Within Boltzmann equation in r2SCAN, Eu2HoTaO6 (space group P21/c) (remark: without scattering by spins) is found to have a lattice thermal conductivity anisotropy κ_max/κ_min at 300 K (r2SCAN) of 1.1, a r2SCAN phonon thermal conductivity κ_ph in the direction of poorest heat conduction at 300 K of 3.69 W m⁻¹ K⁻¹ and an orientation-averaged phonon thermal conductivity at 300 K from r²SCAN Boltzmann transport calculations of 3.96 W m⁻¹ K⁻¹.
Within Boltzmann equation in r2SCAN, Sr5BaO6 (space group C2/m, no. 12) is found to have a lattice thermal conductivity anisotropy κ_max/κ_min at 300 K (r2SCAN) of 1.1, a r2SCAN phonon thermal conductivity κ_ph in the direction of poorest heat conduction at 300 K of 4.74 W m⁻¹ K⁻¹, an average frequency-normalised phonon broadening at 300 K at the r2SCAN level of 3.7 % and an orientation-averaged phonon thermal conductivity at 300 K from r²SCAN Boltzmann transport calculations of 4.83 W m⁻¹ K⁻¹.
ordered Cd0.15Zn0.85O (space group P-4, no. 81) was studied in Boltzmann equation in r2SCAN, where its lattice thermal conductivity anisotropy κ_max/κ_min at 300 K (r2SCAN) equals 1, its r2SCAN phonon thermal conductivity κ_ph in the direction of poorest heat conduction at 300 K equals 12.58 W m⁻¹ K⁻¹, its average frequency-normalised phonon broadening at 300 K at the r2SCAN level equals 0.9 % and its orientation-averaged phonon thermal conductivity at 300 K from r²SCAN Boltzmann transport calculations equals 12.73 W m⁻¹ K⁻¹.